A Ga atom (bonded to 4 O; 2.28 Å from the defect) at interstitial H (charge -1; as a hydroxyl; nearest metals Ga at 2.3 Å, Ga at 2.5 Å, Ga at 2.6 Å, Zn at 3.1 Å and Zn at 3.1 Å) in amorphous Ga-Zn oxide (Ga:Zn = 1:2) was studied in r²SCAN (remark: such values missed their lab check; a learned potential made the glass; metals trap two of the electrons, and in HSE06 such forms are almost never as stable as charge +1), where its quadrupole coupling C_Q of ⁷¹Ga equals -13.8 MHz and its field-gradient asymmetry η equals 0.56. O in place of one N atom 4.3 Å below the TiN(100) surface was studied in BEEF-vdW on rescaled rev-vdW-DF2 geometries (remark: the same calculation in rev-vdW-DF2 missed its lab check on pure metals; run without spin, though it may be magnetic), where its substitution energy (O taken from gaseous H2O minus H2, N returned to gaseous NH3 minus 3/2 H2) equals -0.12 eV.